Simulation summary

- amorphous InGaZnO4 (cooled at 3 K/ps), 11 non-hydroxyl O atoms (those within 4 Å of the defect) at interstitial H (charge +1; as a hydroxyl; nearest metals Zn at 2.3 Å, In at 2.7 Å, In at 2.7 Å, In at 2.8 Å and Zn at 3.0 Å): DFT-r2SCAN (remark: not checked against measurements; a learned potential made the glass; without the cell's charged background, about 0.2 eV higher per unit of positive charge) average defect-induced change in the initial-state O 1s binding energy of the same atoms 0.13 eV